First-principles data

LMBJ gives Cd$_5$S$_3$Te$_2$ [Imm2] a directionally averaged hole effective mass (harmonic mean) of 0.544 m_0.
HSE06 hybrid DFT gives a (11-20) slab of Ga$_3$AlP$_3$Sb [R3m] (4.0 Å thick) a γ$_{surf}$ of 0.53 J/m^2.